orthorhombic Mn$_3$CuKS$_4$ (Ima2, #46); DFT-PBE; density 3.15 g/cm³; energy above competing phases -19 meV/atom; cohesive energy 3.89 eV/atom
monoclinic ordered Mg$_{0.75}$Cd$_{0.25}$S (Pm, #6); HSEsol; net moment 0.00 μB per atom
orthorhombic NiSbO$_4$ (Cmmm, #65); DFT (r2SCAN); largest atomic moment 1.00 μB; magnetisation 0.19 T; size of the spin polarisation at Fermi level 100 %; lead of parallel spins over the best other order 13 meV per magnetic atom
kieserite-type MgSeO$_4$·H$_2$O; r2SCAN+rVV10; density 3.25 g/cm³; energy above competing phases -21 meV/atom; cohesive energy 4.07 eV/atom
rhombohedral IrCdCa$_2$O$_6$ (R-3, #148); DFT (r2SCAN); energy of formation -1.91 eV per atom
orthorhombic CoMgO$_2$ (Pna2$_1$, #33); r2SCAN+U; volume 11.9 Å³ per atom
ErS2 (Pnma); DFT (r2SCAN); density 6.25 g/cm³; energy above competing phases 227 meV/atom; states at Fermi level 0.03 per eV per atom
Y2Hf4O11 (C2); DFT-PBE; density 8.44 g/cm³; energy above competing phases 43 meV/atom; cohesive energy 7.50 eV/atom
orthorhombic ordered Ga$_{0.5}$Al$_{1.5}$O$_3$ (Pmn2$_1$, #31); DFT (r2SCAN); energy of formation -2.98 eV per atom
tetragonal Ru$_2$SrKO$_6$ (I4/mmm, #139); DFT (r2SCAN) (remark: the magnetic order is undecided); largest atomic moment 1.32 μB; magnetisation 0.48 T; size of the spin polarisation at Fermi level 89 %; lead of parallel spins over the best other order 2 meV per magnetic atom
triclinic AuHg$_2$AgO$_4$ (P-1, #2), start: r²SCAN; GW (G0W0@r2SCAN); theoretical band gap 1.72 eV
orthorhombic AcTeBr (Pnma, #62); r2SCAN+D4; net moment 0.00 μB per atom
triclinic AlSb$_2$Te$_2$Br$_5$ (P-1, #2), anion: Br; r2SCAN+D4; energy of hydrolysis to HBr -0.81 eV per H₂O
tetragonal BeNa$_2$GeO$_4$ (I-4, #82); DFT-PBE; net moment 0.00 μB per atom
monoclinic TiYLa$_2$O$_6$ (P2$_1$/c, #14); DFT (r2SCAN); energy of formation -3.60 eV per atom
tetragonal ordered In$_{0.5}$Al$_{0.5}$I$_2$ (I4$_1$/a, #88); hybrid DFT (HSE06); theoretical least direct gap 3.26 eV